SrCdPb (No. 186) by r2SCAN meta-GGA -> E$_{form}$ -0.6 eV/atom
Re(NH$_3$)$_2$O(OH)$_2$·2H$_2$O (No. 5) by r2SCAN+rVV10 -> E$_{form}$ -0.8 eV/atom